Computed values

[DFT (r2SCAN)] orthorhombic CaCuS3Sr [Cmcm]: DOS(EF) = 0.38 per eV per atom
[DFT (r2SCAN)] monoclinic AgBiMg3 [P2_1/m]: DOS(EF) = 0.33 per eV per atom
[r2SCAN+U] orthorhombic BaCrLa2O5 [Immm]: max. atomic-sphere spin moment ms = 2.93 μB
[r2SCAN+U shifted to the HSE06 gap] orthorhombic CeGd2O7Ta [Cmcm]: photon energy at which the direct absorption coefficient reaches 1 μm⁻¹ = 3.45 eV, computed optical absorption onset relative to Eg = 0.31 eV, photon energy at which the direct absorption coefficient reaches 10 μm⁻¹ = 6.31 eV, α_dir(589 nm) = 0.00 per μm, ideal solar cell efficiency for a 0.5 μm thick absorber with direct absorption only = 1.2 %